Simulation summary

r2SCAN predicts that RuLaSbO (P4/nmm) has a states at the Fermi level per eV per atom of its element (La 5d) of 0.066, a states at the Fermi level per eV per atom of its element (La 4f) of 0.015, a states at the Fermi level per eV per atom of its element (Ru 4d) of 0.87, a states at the Fermi level per eV per atom of its element (Sb 5s) of 0.003, a states at the Fermi level per eV per atom of its element (Sb 5p) of 0.14 and a states at the Fermi level per eV per atom of its element (O 2p) of 0.013.

r²SCAN+rVV10 shifted to the HSE06 gap gives cesium bismuth copper chloride (Cs4Bi2CuCl12) (C2/m) a refractive index at 589 nm (at 30° from a) of 1.81, a refractive index at 589 nm (at 26° from c) of 2.06 and a refractive index at 589 nm (at 38° from b) of 2.82.

r2SCAN predicts that κ-Re4Zr9B has a resistivity times mean free path along worst axis of 42.4 ×10⁻¹⁶ Ω m².

r2SCAN gives the Ba-Mg-In-Al compound Ba2MgIn4Al3 (P-4m2) a unscreened plasma energy of free electrons of 3.60 eV, a least unscreened plasma energy over polarisations of 1.84 eV, a lowest plasmon of 11.04 eV, a sunlight absorbed by an opaque piece of 41 %, a daylight through a 10 nm film of 17 % and a width of hyperbolic range of 0.00 eV.